Simulation summary

| Compound | System | Method | Remark | Quadrupole coupling eQVzz/h of ⁹¹Zr [MHz] | Net spin on the atom (in its Voronoi cell) [electrons] |
|---|---|---|---|---|---|
| monoclinic ZrO2 | lanthanum at the zirconium position (La_Zr), charge 0, spin 1/2, about C1 symmetry, nucleus: Zr with 7 O at 2.01 to 2.34 Å, 2.12 Å from the atom with the most spin | DD-PBE0 on HSE06 geometries | a lower, rearranged state exists | -44.2 | -0.014 |